First-principles data

| Formula | Space group | Method | Calculated least direct gap [eV] | Calculated band gap with spin-orbit coupling [eV] | Calculated least direct gap with spin-orbit coupling [eV] |
|---|---|---|---|---|---|
| Na4Sr3As4 | Immm | HSE06 | 0.69 | 0.40 | 0.61 |